Computed values

Q: What does harmonic transition-state theory on RPBE//rev-vdW-DF2 give for CH3OH* dissociating to CH3* + OH* on Ru(10-15) carrying 1.8 preadsorbed (Cp) per square nanometre (1.69 nm² cell)?
A: The log10 of the forward rate constant in s⁻¹ (200 °C) is -3.8, the log10 of the forward rate constant in s⁻¹ (300 °C) is -1.0, the log10 of the forward rate constant in s⁻¹ (400 °C) is 1.0, the log10 of the backward rate constant in s⁻¹ (300 °C, per site at unit coverages) is -13.0 and the log10 of the reaction probability per collision from the gas (300 °C, if the layer doesn't block it) is -16.1.

Q: What does harmonic transition-state theory on rev-vdW-DF2 give for the reaction Ir(hfac)(CO)2* → Ir(CF3C(O)CC(CF3)O)(CO)2* + H* on Ir(111) precovered with 5.6 CO per nm² (1.61 nm² cell, hfac: hexafluoroacetylacetonate) (remark: this method missed its lab check on clean surfaces' barriers; may be too fast, as any rise to the separated fragments isn't counted)?
A: The log10 of the forward rate constant in s⁻¹ (200 °C) is 6.6, the log10 of the forward rate constant in s⁻¹ (300 °C) is 7.8, the log10 of the forward rate constant in s⁻¹ (400 °C) is 8.7 and the log10 of the reaction probability per collision from the gas (300 °C, if the layer doesn't block it) is 0.0.

Task: estimate the harmonic transition-state theory on optB88-vdW//rev-vdW-DF2 result for the reaction MoCp2Cl* → MoCp2* + Cl* on Mo(110) (remark: the same calculation in rev-vdW-DF2 missed its lab check on barriers; an adsorbate's ring lies on the surface, and has nearly left its metal).
Answer: log10 of the forward rate constant in s⁻¹ (200 °C) 11.6, log10 of the forward rate constant in s⁻¹ (300 °C) 11.8, log10 of the forward rate constant in s⁻¹ (400 °C) 11.9 and log10 of the backward rate constant in s⁻¹ (300 °C, per site at unit coverages) 8.6

Task: estimate the harmonic transition-state theory on rev-vdW-DF2 result for the reaction Rh(acac)(CO)2* → Rh(CO)2* + acac* on Rh(211) precovered with 1.7 acac per nm² (1.78 nm² cell, acac: acetylacetonate) (remark: this method missed its lab check on clean surfaces' barriers; may be too fast, as any rise to the separated fragments isn't counted).
Answer: log10 of the forward rate constant in s⁻¹ (200 °C) 6.7, log10 of the forward rate constant in s⁻¹ (300 °C) 7.6 and log10 of the forward rate constant in s⁻¹ (400 °C) 8.2